First-principles data

Within PBEsol + transition-state theory with r²SCAN vibrations, cubic AlIr (Pm-3m) (0.2 at.% Al-rich) (remark: the same calculation in r2SCAN missed its lab check on diffusion in compounds; pairs of vacancies form at almost no cost in this crystal; a lower path may exist) is found to have a -d ln D/d(1/k_BT) at 300 °C, D being the net-transport (not tracer) diffusivity of Ir of 3.34 eV, a log10 of the mass-transport (non-tracer) diffusion coefficient of Ir in cm²/s at 100 °C of -48.0, a log10 of the mass-transport (non-tracer) diffusion coefficient of Ir in cm²/s at 300 °C of -32.3, a log10 of the mass-transport (non-tracer) diffusion coefficient of Ir in cm²/s at 400 °C of -27.9 and a diffusion prefactor D_0 for net transport of iridium, not tracer of 0.001 cm²/s.